Calculated properties

B2GP-PLYP-D3(BJ)//ωB97X-D3(BJ) gives gaseous SeCl(NHMe) (name: chloro(methylamido)selenium) (remark: not checked against measurements) a vertical IP of 8.87 eV, an AIE of 8.39 eV, an electron affinity (adiabatic, anion in loosely held pieces) of 1.86 eV and a VDE (anion optimizes to a loose complex of fragments) of 4.15 eV.
B2GP-PLYP-D3(BJ)//ωB97X-D3(BJ) gives gaseous GeF2(NH2)2 (name: diaminodifluorogermane) (remark: not checked against measurements) a vertical IP of 10.79 eV, an AIE of 9.90 eV, an adiabatic electron affinity (EA_a) of 0.10 eV and a vertical detachment energy of the anion of 2.43 eV.
B2GP-PLYP-D3(BJ)//ωB97X-D3(BJ) gives gaseous Se(CF3) (name: (trifluoromethyl)selenium) (remark: not checked against measurements) a vertical IP of 10.17 eV, an AIE of 9.92 eV, a vertical electron affinity of 2.73 eV, an adiabatic electron affinity (EA_a) of 2.90 eV and a vertical detachment energy of the anion of 3.07 eV.
PBE0-D3(BJ)//ωB97X-D3(BJ) gives gaseous NF (name: nitrogen monofluoride) (remark: not checked against measurements) a vertical IP of 12.89 eV, an AIE of 12.38 eV, an adiabatic electron affinity (EA_a) of 0.09 eV and a vertical detachment energy of the anion of 0.51 eV.